the reaction Rh(acac)(CO)2* → Rh(acac)(CO)* + CO* on Rh(111) (acac: acetylacetonate) was studied in rev-vdW-DF2, where its Rh-C distance in the transition state (breaking bond) equals 2.66 Å, its magnitude of the transition state's imaginary frequency (rigid slab) equals 197 cm-1, its net Bader charge on the adsorbate in the transition state equals -0.44 e and its zero-point correction to the forward barrier equals -0.02 eV.